First-principles data

Q: What does mBJ give for ordered Sn0.5Ge0.5S2 [P-3m1] (applied [11-20]–[0001] shear of +2.25%) (remark: doubtful)?
A: The conduction-band effective mass is 0.51 m_0.

Task: estimate the TPSS result for ordered Ti0.5Hf0.5O2 [Pnc2] (same cell size and shape as SnHfO4).
Answer: calculated E_g^dir 2.941 eV

Task: estimate the DFT-HSE06 result for In6PNAs2Sb2 [Cm] (applied [100]–[010] shear of +3.6%).
Answer: calculated electronic band gap 0.0 eV

Task: estimate the PBE+D3(BJ) result for HfSeS [P-3m1] (under biaxial strain of +3% in the (0001) plane, other dimensions fixed) (remark: without LO-TO splitting).
Answer: highest optical phonon frequency at Γ 301 cm^-1

Task: estimate the MACE-MPA-0 (machine-learned potential) result for ordered Ta0.5Nb0.5N [P-3m1].
Answer: atomic volume 11 Å3/atom

Task: estimate the DFT-PBEsol result for ordered Sc0.8Al0.2N [Immm] (under biaxial strain of +4.5% in the (001) plane, other dimensions fixed).
Answer: strain-induced change in total energy 65.53 meV atom⁻¹ and mean in-plane stress (negative in compression) 20.11 GPa

Task: estimate the MACE-MPA-0 (machine-learned potential) result for Mg4SSeTe2 [P3m1].
Answer: atomic volume 30 Å3/atom

Q: What does DFT-PBE give for SrMgF4 [Pmn2_1]?
A: The conduction-band effective mass is 0.52 m_0.

Q: What does DFT-r2SCAN give for Co3Ir [Pmm2] (+3% equibiaxial strain in (001))?
A: The net magnetic moment μ is 1.7 μB/atom.

Q: What does PET-OMat-S (machine-learned potential) give for YFeO3 [Pm-3m]?
A: The B_0 is 94 GPa.

Q: What does MS2 give for CuAuO2 [R-3m] (6 GPa)?
A: The atomic volume is 11 Å3/atom.

Q: What does DFT (LDA) give for CsCl-type PtAl (+0.75% equibiaxial strain in (001))?
A: The density of states within about 0.2 eV of the Fermi energy is 0.333 states/eV per atom, the strain-induced change in total energy is 0.744 meV atom⁻¹ and the mean in-plane stress (negative in compression) is 0.429 GPa.